DFT results

## Ni_Al substitution at the CSL Σ5 (310)[001] symmetric tilt boundary in θ CuAl₂, lowest-energy site, one solute atom per 0.91 nm²
DFT (r2SCAN) results
minimum Ni-Al distance from the solute: 2.35 Å
minimum Ni-Cu distance from the solute: 2.54 Å
Bader charge of solute Ni: -2.38 e
Ni solute Voronoi volume: 12.2 Å³